compound	symmetry	system	expt.	functional	result
monoclinic NbTaO$_{5}$	P2$_{1}$/m, no. 11	-	-	DFT-PBE	d$_{min}$(O–first shell) 1.880 Å; distance from O to its farthest first-shell neighbor 2.167 Å
monoclinic SiSe$_{2}$	C2, no. 5	-	-	DFT-PBE	theoretical lowest direct band-gap energy E$_{dir}$ 1.617 eV
Na2HCl	R-3m	+3% biaxial strain in the (0001) plane, other dimensions held	-	DFT (LDA)	theoretical energy band gap 3.57 eV
tetragonal Zr$_{2}$BaPbO$_{6}$	P4/mmm, no. 123	under uniaxial strain of +1% in the [100] direction	-	DFT-PBEsol	E(ε) − E(0) 1.129 meV/atom; uniaxial stress σ (positive in tension) 2.682 GPa
rhombohedral Ta$_{4}$ZrC$_{5}$	R$\bar{3}$m, no. 166	at a pressure of 5 GPa	-	DFT-PBE	relative volume change -1.587 %
cubic IrNi	Pm$\bar{3}$m, no. 221	at a pressure of 1.5 GPa	-	PBEsol+SOC	density of states within about 0.2 eV of the Fermi energy 1.183 states/eV per atom; mean Fermi speed 3.636 10⁵ m/s
orthorhombic PdPtFe$_{2}$	Pmmm, no. 47	-	-	MACE-MPA-0 (machine-learned potential)	volume per atom 14.1 Å^3/atom
orthorhombic Sn$_{2}$PbBaO$_{6}$	Pmm2, no. 25	-	-	RPBE	theoretical energy band gap 1.19 eV
monoclinic Ti$_{5}$W$_{2}$HfC$_{8}$	C2/m, no. 12	-	-	DFT (r2SCAN)	volume per atom 10.5 Å^3/atom
rhombohedral Al$_{2}$NP	R3m, no. 160	ε$_{biax}$ = -2.4% in the (0001) plane	-	DFT-PBEsol	E(ε) − E(0) 12.66 meV/atom; mean in-plane normal stress in the tension-positive convention -5.224 GPa
Ga7YP8	P3m1	-	-	RPBE	reciprocal of the direction-averaged inverse hole effective mass 0.274 m0
orthorhombic TiBaO$_{3}$	-	ε$_{biax}$ = +1.2% in the (001) plane	unstrained TiBaO3 (P4mm): electron mass = 6.5 m_e	DFT (LDA)	electron effective mass m* 0.75 m0